Computed values

amorphous HfO2 with 6.7 OH per nm², reaction [C5H7O2]* + Hf(MeCp)2Me2 → Me* + [C5H7O2]Hf(MeCp)2Me* (Hf(MeCp)2Me2 = dimethylbis(methylcyclopentadienyl)hafnium) at a full inhibitor layer of acetylacetone (enol) (bound by Hacac + OH* → C5H7O2* + H2O; 3.3 per nm²), less one molecule per cell,, 1.19 nm² cell | r2SCAN+rVV10 (remark: an unconfirmed saddle; one patch of a glass that a learned potential made) | shorter reacting Hf-O distance at the transition state 2.21 angstrom | longer of the two Hf-O distances involved in the reaction at the transition state 4.05 angstrom | shorter reacting C-Hf distance at the transition state 2.52 angstrom | longer of the two C-Hf distances involved in the reaction at the transition state 2.63 angstrom